Calculated properties

Compound, Case, Theory, Remark, Interatomic potential energy U(r) at r = 0.7 Å [eV], Interatomic potential energy U(r) at r = 0.8 Å [eV], Interatomic potential energy U(r) at r = 0.9 Å [eV], Interatomic potential energy U(r) at r = 1 Å [eV], Interatomic potential energy U(r) at r = 1.1 Å [eV], Interatomic potential energy U(r) at r = 1.2 Å [eV]
single gas-phase pair of neutral Ar and Pd atoms, "zero of energy at infinitely separated atoms, lowest electronic state obtained", scalar-relativistic CCSD(T), not checked against measurements, 519.7, 306.4, 184.0, 114.2, 72.92, 47.42